First-principles data

At the transition-state theory on r2SCAN+rVV10 level, MoCl5 adsorbed on a full inhibitor layer of butylphosphonic acid (bound by BuPO3H2 + OH* → PC4H10O3* + H2O; 3.4 per nm²), less one molecule per cell, on amorphous MoO₃ with 4.1 OH/nm² (model of the native oxide on Mo) (simulation cell cross-section 1.46 nm²) (remark: not checked against measurements; one patch of a glass that a learned potential made; the reference layer relaxed to a lower form; with estimated vibrations) shows a Arrhenius activation energy of molecular desorption (400 °C) of 0.91 eV, a log10 of the prefactor of molecular desorption in s⁻¹ (400 °C) of 17.4, a log10 of the rate constant of molecular desorption in s⁻¹ (250 °C) of 8.5, a log10 of the rate constant of molecular desorption in s⁻¹ (400 °C) of 10.5 and a log10 of the rate constant of molecular desorption in s⁻¹ (550 °C) of 11.8.

According to transition-state theory on r2SCAN+rVV10, MoCl5 adsorbed on a full inhibitor layer of butanethiol (bound by BuSH → C4H9S* + ½ H2; 6.5 per nm²), less one molecule per cell, on clean NiAl(110) (simulation cell cross-section 0.92 nm²) (remark: not checked against measurements; each molecule is taken to wait as the bound ion; the adsorbed precursor is ionized, so this holds only at about one per cell; the reference layer relaxed to a lower form; with estimated vibrations) has a Arrhenius activation energy of molecular desorption (400 °C) of 1.54 eV, a log10 of the prefactor of molecular desorption in s⁻¹ (400 °C) of 16.8, a log10 of the rate constant of molecular desorption in s⁻¹ (250 °C) of 2.0, a log10 of the rate constant of molecular desorption in s⁻¹ (400 °C) of 5.3 and a log10 of the rate constant of molecular desorption in s⁻¹ (550 °C) of 7.4.

At the transition-state theory on r2SCAN+rVV10 level, MoO2Cl2 adsorbed on a full inhibitor layer of (dimethylamino)dimethyl(3,3,3-trifluoropropyl)silane (bound by SiMe2(C2H4CF3)(NMe2) + H* → SiC5H10F3* + C2H7N; 2.1 per nm²), less one molecule per cell, on a-SiO₂ with an OH site density of 4.1 sites/nm² (simulation cell cross-section 1.45 nm²) (remark: not checked against measurements; one patch of a glass that a learned potential made; the slab has a lower form; with estimated vibrations) shows a Arrhenius activation energy of molecular desorption (400 °C) of 0.77 eV, a log10 of the prefactor of molecular desorption in s⁻¹ (400 °C) of 18.9, a log10 of the rate constant of molecular desorption in s⁻¹ (250 °C) of 11.4 and a log10 of the rate constant of molecular desorption in s⁻¹ (400 °C) of 13.1.

At the transition-state theory on optB88-vdW//r2SCAN+rVV10 level, MoO2Cl2 adsorbed on a full inhibitor layer of iodoethane (bound by EtI → C2H5* + I*; 2.6 per nm²) on clean (110) facet of Mo (simulation cell cross-section 1.54 nm²) (remark: not checked against measurements; the inhibitors move aside, over an unknown barrier; with estimated vibrations) shows a Arrhenius activation energy of molecular desorption (400 °C) of 2.43 eV, a log10 of the rate constant of molecular desorption in s⁻¹ (250 °C) of -5.3, a log10 of the rate constant of molecular desorption in s⁻¹ (400 °C) of 0.0 and a log10 of the rate constant of molecular desorption in s⁻¹ (550 °C) of 3.3.

At the transition-state theory on ωB97M-V//r2SCAN+rVV10 level, bis(acetylacetonato)dioxomolybdenum adsorbed on a full inhibitor layer of bis(dimethylamino)dimethylsilane (bound by SiMe2(NMe2)2 + H* → SiC4H12N* + C2H7N; 1.8 per nm²) on a-Al₂O₃ with an OH site density of 7.2 sites/nm² (simulation cell cross-section 1.11 nm²) (remark: not checked against measurements; crowded by its periodic images; one patch of a glass that a learned potential made; the slab has a lower form; with estimated vibrations) shows a Arrhenius activation energy of molecular desorption (250 °C) of 0.75 eV, a log10 of the rate constant of molecular desorption in s⁻¹ (150 °C) of 9.7, a log10 of the rate constant of molecular desorption in s⁻¹ (250 °C) of 11.4 and a log10 of the rate constant of molecular desorption in s⁻¹ (350 °C) of 12.5.

At the transition-state theory on r2SCAN+rVV10 level, tricarbonyl(trimethylenemethane)ruthenium adsorbed on a full inhibitor layer of 1,3-dimethylimidazol-2-ylidene (bound by IMe → C5H7N2* + ½ H2; 3.4 per nm²) on bare TiN(100) (1.78 nm² cell) (remark: not checked against measurements; its electronic state is in doubt; with estimated vibrations) shows a Arrhenius activation energy of molecular desorption (250 °C) of 0.61 eV, a log10 of the prefactor of molecular desorption in s⁻¹ (250 °C) of 17.6, a log10 of the rate constant of molecular desorption in s⁻¹ (150 °C) of 10.3, a log10 of the rate constant of molecular desorption in s⁻¹ (250 °C) of 11.7 and a log10 of the rate constant of molecular desorption in s⁻¹ (350 °C) of 12.6.

According to transition-state theory on optB88-vdW//r2SCAN+rVV10, tetrakis(dimethylamido)zirconium adsorbed on a full inhibitor layer of butanethiol (bound by BuSH + OH* → C4H9S* + H2O; 3.0 per nm²), less one molecule per cell, on hydroxylated monoclinic ZrO₂(1̄11) with 4.5 bridging OH nm⁻² (simulation cell cross-section 1.33 nm²) (remark: not checked against measurements; it binds more strongly between the inhibitors; with estimated vibrations) has a Arrhenius activation energy of molecular desorption (250 °C) of 1.49 eV, a log10 of the rate constant of molecular desorption in s⁻¹ (150 °C) of 7.5 and a log10 of the rate constant of molecular desorption in s⁻¹ (250 °C) of 10.9.

At the transition-state theory on HSE06-D3(BJ)//r2SCAN+rVV10 level, Si2H6 adsorbed on amorphous HfO2 with 6.7 OH per nm² (1.19 nm² cell) (remark: not checked against measurements; one patch of a glass that a learned potential made) shows a Arrhenius activation energy of molecular desorption (250 °C) of 0.68 eV, a log10 of the rate constant of molecular desorption in s⁻¹ (150 °C) of 7.1, a log10 of the rate constant of molecular desorption in s⁻¹ (250 °C) of 8.6, a log10 of the rate constant of molecular desorption in s⁻¹ (350 °C) of 9.7 and a log10 of the rate constant of molecular desorption in s⁻¹ (450 °C) of 10.4.

At the transition-state theory on optB88-vdW//r2SCAN+rVV10 level, (1,3-cyclohexadiene)(p-cymene)ruthenium adsorbed on clean (0001) facet of Co (simulation cell cross-section 1.47 nm²) (remark: not checked against measurements; a lower, reacted state exists) shows a Arrhenius activation energy of molecular desorption (250 °C) of 1.23 eV, a log10 of the rate constant of molecular desorption in s⁻¹ (150 °C) of 4.2, a log10 of the rate constant of molecular desorption in s⁻¹ (250 °C) of 7.0, a log10 of the rate constant of molecular desorption in s⁻¹ (350 °C) of 8.9 and a log10 of the rate constant of molecular desorption in s⁻¹ (450 °C) of 10.2.

At the transition-state theory on optB88-vdW//r2SCAN+rVV10 level, MoOCl4 adsorbed on H–Si(110) (every top-layer Si singly H-terminated) (simulation cell cross-section 1.25 nm²) (remark: not checked against measurements; an electron probably moves on adsorption) shows a Arrhenius activation energy of molecular desorption (250 °C) of 0.67 eV, a log10 of the rate constant of molecular desorption in s⁻¹ (150 °C) of 8.4, a log10 of the rate constant of molecular desorption in s⁻¹ (250 °C) of 9.9, a log10 of the rate constant of molecular desorption in s⁻¹ (350 °C) of 10.9 and a log10 of the rate constant of molecular desorption in s⁻¹ (450 °C) of 11.7.

According to transition-state theory on r2SCAN+rVV10, H2O adsorbed on a full inhibitor layer of butyl(dimethylamino)dimethylsilane (bound by SiMe2(nBu)(NMe2) → SiC8H20N* + ½ H2; 1.3 per nm²) on clean (111) facet of Cu (simulation cell cross-section 1.48 nm²) (remark: this method missed its lab check on layers' densities and losses) has a Arrhenius activation energy of molecular desorption (250 °C) of 0.35 eV, a log10 of the prefactor of molecular desorption in s⁻¹ (250 °C) of 13.7, a log10 of the rate constant of molecular desorption in s⁻¹ (150 °C) of 9.6, a log10 of the rate constant of molecular desorption in s⁻¹ (250 °C) of 10.4, a log10 of the rate constant of molecular desorption in s⁻¹ (350 °C) of 10.9 and a log10 of the rate constant of molecular desorption in s⁻¹ (450 °C) of 11.3.

At the transition-state theory on optB88-vdW//r2SCAN+rVV10 level, MoOCl4 adsorbed on Si0.5Ge0.5(100)-(2×1), with one H on each dimer atom (1.22 nm² cell) (remark: not checked against measurements; an electron probably moves on adsorption; one random arrangement of the alloy) shows a Arrhenius activation energy of molecular desorption (250 °C) of 0.93 eV, a log10 of the rate constant of molecular desorption in s⁻¹ (150 °C) of 5.5, a log10 of the rate constant of molecular desorption in s⁻¹ (250 °C) of 7.6, a log10 of the rate constant of molecular desorption in s⁻¹ (350 °C) of 9.0 and a log10 of the rate constant of molecular desorption in s⁻¹ (450 °C) of 10.0.

At the transition-state theory on optB88-vdW//r2SCAN+rVV10 level, tricarbonyl(trimethylenemethane)ruthenium adsorbed on a full inhibitor layer of aniline (bound by aniline + OH* → C6H6N* + H2O; 3.3 per nm²), less one molecule per cell, on hydroxylated hexagonal La₂O₃(0001) (10.0 OH/nm²) (simulation cell cross-section 1.20 nm²) (remark: not checked against measurements; the slab has a lower form; the surface has many forms, and lower ones may exist; with estimated vibrations) shows a Arrhenius activation energy of molecular desorption (250 °C) of 0.85 eV, a log10 of the rate constant of molecular desorption in s⁻¹ (150 °C) of 7.4, a log10 of the rate constant of molecular desorption in s⁻¹ (250 °C) of 9.3 and a log10 of the rate constant of molecular desorption in s⁻¹ (350 °C) of 10.6.

At the transition-state theory on optB88-vdW//r2SCAN+rVV10 level, tetrakis(dimethylamido)hafnium adsorbed on a full inhibitor layer of pyridine (bound by pyridine → pyridine*; 1.9 per nm²), less one molecule per cell, on model ruthenium native oxide, disordered RuO₂ on Ru(0001), OH density 3.8 per nm² (simulation cell cross-section 1.57 nm²) (remark: not checked against measurements; its electronic state is in doubt; one patch of a glass that a learned potential made; with estimated vibrations) shows a Arrhenius activation energy of molecular desorption (250 °C) of 2.03 eV, a log10 of the rate constant of molecular desorption in s⁻¹ (150 °C) of -2.0, a log10 of the rate constant of molecular desorption in s⁻¹ (250 °C) of 2.6 and a log10 of the rate constant of molecular desorption in s⁻¹ (350 °C) of 5.8.

At the transition-state theory on rev-vdW-DF2//r2SCAN+rVV10 level, tricarbonyl(2,3-dimethylbutadiene)ruthenium adsorbed on bare NiSi(010), in the setting Pnma, whose b is the shortest axis (1.13 nm² cell) (remark: not checked against measurements; a lower, reacted state exists; includes a rearrangement of the surface; the slab has a lower form) shows a Arrhenius activation energy of molecular desorption (250 °C) of 1.73 eV, a log10 of the rate constant of molecular desorption in s⁻¹ (150 °C) of 1.0, a log10 of the rate constant of molecular desorption in s⁻¹ (250 °C) of 5.0, a log10 of the rate constant of molecular desorption in s⁻¹ (350 °C) of 7.7 and a log10 of the rate constant of molecular desorption in s⁻¹ (450 °C) of 9.6.

According to transition-state theory on rev-vdW-DF2//r2SCAN+rVV10, trimethylaluminium adsorbed on a full inhibitor layer of aniline (bound by aniline → C6H6N* + ½ H2; 2.7 per nm²), less one molecule per cell, on clean (110) facet of W (simulation cell cross-section 1.48 nm²) (remark: not checked against measurements; with estimated vibrations) has a Arrhenius activation energy of molecular desorption (250 °C) of 1.75 eV, a log10 of the rate constant of molecular desorption in s⁻¹ (150 °C) of -1.6, a log10 of the rate constant of molecular desorption in s⁻¹ (250 °C) of 2.4 and a log10 of the rate constant of molecular desorption in s⁻¹ (350 °C) of 5.1.

According to transition-state theory on HSE06-D3(BJ)//r2SCAN+rVV10, H2 adsorbed on amorphous Ta₂O₅ surface with 4.7 OH per nm², after dissociative adsorption Ru(chd)(CO)₃ → Ru(chd)(CO)₂* + CO (simulation cell cross-section 1.27 nm²) (remark: not checked against measurements; one patch of a glass that a learned potential made; the precursor's own reaction is doubtful; the slab has a lower form) has a Arrhenius activation energy of molecular desorption (250 °C) of 0.03 eV, a log10 of the rate constant of molecular desorption in s⁻¹ (150 °C) of 12.3, a log10 of the rate constant of molecular desorption in s⁻¹ (250 °C) of 12.4, a log10 of the rate constant of molecular desorption in s⁻¹ (350 °C) of 12.5 and a log10 of the rate constant of molecular desorption in s⁻¹ (450 °C) of 12.5.

At the transition-state theory on optB88-vdW//r2SCAN+rVV10 level, MoO2Cl2 adsorbed on a full inhibitor layer of aniline (bound by aniline → C6H6N* + ½ H2; 3.3 per nm²) on clean (101̄0) facet of Ru (simulation cell cross-section 0.92 nm²) (remark: not checked against measurements; its electronic state is in doubt; r2SCAN+rVV10's magnetism here may be an artefact; the inhibitors move aside, over an unknown barrier; with estimated vibrations) shows a Arrhenius activation energy of molecular desorption (400 °C) of 1.25 eV, a log10 of the rate constant of molecular desorption in s⁻¹ (250 °C) of 5.2, a log10 of the rate constant of molecular desorption in s⁻¹ (400 °C) of 8.0 and a log10 of the rate constant of molecular desorption in s⁻¹ (550 °C) of 9.7.

According to transition-state theory on HSE06-D3(BJ)//r2SCAN+rVV10, MoO2Cl2 adsorbed on a full inhibitor layer of acetylacetone (enol) (bound by Hacac + OH* → C5H7O2* + H2O; 2.8 per nm²) on wz-CoO(0001) with 5.7 bridging OH nm⁻², as a model of the native oxide on cobalt (simulation cell cross-section 1.40 nm²) (remark: not checked against measurements; with estimated vibrations) has a Arrhenius activation energy of molecular desorption (400 °C) of 2.38 eV, a log10 of the rate constant of molecular desorption in s⁻¹ (250 °C) of -5.2, a log10 of the rate constant of molecular desorption in s⁻¹ (400 °C) of -0.1 and a log10 of the rate constant of molecular desorption in s⁻¹ (550 °C) of 3.1.

At the transition-state theory on optB88-vdW//r2SCAN+rVV10 level, (cyclopentadienyl)tris(dimethylamido)hafnium adsorbed on hydroxylated rutile SnO2(110), with 4.7 terminal OH and 4.7 bridging OH per nm² (1.29 nm² cell) (remark: not checked against measurements; an electron probably moves on adsorption; sensitive to the slab's thickness) shows a Arrhenius activation energy of molecular desorption (250 °C) of 1.05 eV, a log10 of the rate constant of molecular desorption in s⁻¹ (150 °C) of 6.5, a log10 of the rate constant of molecular desorption in s⁻¹ (250 °C) of 8.9, a log10 of the rate constant of molecular desorption in s⁻¹ (350 °C) of 10.5 and a log10 of the rate constant of molecular desorption in s⁻¹ (450 °C) of 11.6.

According to transition-state theory on r2SCAN+rVV10, H2 adsorbed on β-Si3N4(0001) with 6.0 OH and 6.0 NH per nm², carrying the product of O-H* + Ru(acac)2(CO)2 → O-Ru(acac)(CO)2* + Hacac (simulation cell cross-section 1.50 nm²) (remark: not checked against measurements; the precursor's own reaction is doubtful; the slab has a lower form) has a Arrhenius activation energy of molecular desorption (250 °C) of 0.27 eV, a log10 of the prefactor of molecular desorption in s⁻¹ (250 °C) of 15.5, a log10 of the rate constant of molecular desorption in s⁻¹ (150 °C) of 12.2 and a log10 of the rate constant of molecular desorption in s⁻¹ (250 °C) of 12.8.